- In₇Te₁₀ [R32]: r²SCAN+rVV10 and r²SCAN strongest Raman line 129 cm-1, strongest Raman line percent of area 26, strongest Raman line efficiency 9000 ×10⁻⁹ per cm per sr, total Raman efficiency 35000 ×10⁻⁹ per cm per sr, mean electronic permittivity 8.42
- Sr₂Sc₂B₄O₁₁ [P-1]: r²SCAN strongest Raman line 330 cm-1, strongest Raman line percent of area 16, strongest Raman line efficiency 27 ×10⁻⁹ per cm per sr, total Raman efficiency 170 ×10⁻⁹ per cm per sr, mean electronic permittivity 3.17
- SnAg₂BaTeS₃ [P1]: r²SCAN+rVV10 and r²SCAN strongest Raman line 329 cm-1, strongest Raman line percent of area 33, strongest Raman line efficiency 4700 ×10⁻⁹ per cm per sr, total Raman efficiency 14000 ×10⁻⁹ per cm per sr, mean electronic permittivity 6.88
- Ga2SbP [I-42d]: r²SCAN strongest Raman line 194 cm-1, strongest Raman line percent of area 32, strongest Raman line efficiency 4000 ×10⁻⁹ per cm per sr, total Raman efficiency 13000 ×10⁻⁹ per cm per sr, mean electronic permittivity 12.23
- PbBAsO5 [P31]: r²SCAN strongest Raman line 849 cm-1, strongest Raman line percent of area 29, strongest Raman line efficiency 220 ×10⁻⁹ per cm per sr, total Raman efficiency 750 ×10⁻⁹ per cm per sr, mean electronic permittivity 3.70
- Al2TeSe2 [I41md]: r²SCAN+rVV10 and r²SCAN strongest Raman line 177 cm-1, strongest Raman line percent of area 50, strongest Raman line efficiency 1500 ×10⁻⁹ per cm per sr, total Raman efficiency 3100 ×10⁻⁹ per cm per sr, mean electronic permittivity 5.48
- AlZnPS [R3m]: r²SCAN strongest Raman line 245 cm-1, strongest Raman line percent of area 32, strongest Raman line efficiency 69 ×10⁻⁹ per cm per sr, total Raman efficiency 220 ×10⁻⁹ per cm per sr, mean electronic permittivity 6.34
- MgY₂S₄ [Cmc2₁]: r²SCAN strongest Raman line 284 cm-1, strongest Raman line percent of area 14, strongest Raman line efficiency 89 ×10⁻⁹ per cm per sr, total Raman efficiency 660 ×10⁻⁹ per cm per sr, mean electronic permittivity 5.94
- Mg₃TeO₆ (magnesium orthotellurate) [R3]: r²SCAN strongest Raman line 719 cm-1, strongest Raman line percent of area 76, strongest Raman line efficiency 270 ×10⁻⁹ per cm per sr, total Raman efficiency 350 ×10⁻⁹ per cm per sr, mean electronic permittivity 3.23
- CdS (cadmium sulfide) [R3m]: r²SCAN+rVV10 and r²SCAN strongest Raman line 247 cm-1, strongest Raman line percent of area 32, strongest Raman line efficiency 48 ×10⁻⁹ per cm per sr, total Raman efficiency 150 ×10⁻⁹ per cm per sr, mean electronic permittivity 5.42 [experiment: CdS (wurtzite, P63mc): electronic permittivity 5.31]
- NbO(PO₄) (niobium oxyphosphate) [Pna2₁]: r²SCAN strongest Raman line 1026 cm-1, strongest Raman line percent of area 13, strongest Raman line efficiency 180 ×10⁻⁹ per cm per sr, total Raman efficiency 1400 ×10⁻⁹ per cm per sr, mean electronic permittivity 3.85
- orthorhombic antimony trioxide [Pccn]: r²SCAN strongest Raman line 302 cm-1, strongest Raman line percent of area 37, strongest Raman line efficiency 900 ×10⁻⁹ per cm per sr, total Raman efficiency 2400 ×10⁻⁹ per cm per sr, mean electronic permittivity 4.77
- Zn₂MoO₇Se [P2₁]: r²SCAN strongest Raman line 947 cm-1, strongest Raman line percent of area 22, strongest Raman line efficiency 260 ×10⁻⁹ per cm per sr, total Raman efficiency 1200 ×10⁻⁹ per cm per sr, mean electronic permittivity 3.57
- Ca₄Al₂(CO₃)(OH)₁₂·5H₂O [P1]: r²SCAN+rVV10 and r²SCAN strongest Raman line 3171 cm-1, strongest Raman line percent of area 7, strongest Raman line efficiency 18 ×10⁻⁹ per cm per sr, total Raman efficiency 240 ×10⁻⁹ per cm per sr, mean electronic permittivity 2.50
- reidite (ZrSiO4) [I41/a]: r²SCAN strongest Raman line 402 cm-1, strongest Raman line percent of area 27, strongest Raman line efficiency 75 ×10⁻⁹ per cm per sr, total Raman efficiency 280 ×10⁻⁹ per cm per sr, mean electronic permittivity 4.23 [experiment: ZrSiO4 (phase not stated): electronic permittivity 3.8 (refractive index squared)]
- LiCsCl₂ [P4/nmm]: r²SCAN+rVV10 and r²SCAN strongest Raman line 135 cm-1, strongest Raman line percent of area 55, strongest Raman line efficiency 17 ×10⁻⁹ per cm per sr, total Raman efficiency 31 ×10⁻⁹ per cm per sr, mean electronic permittivity 2.58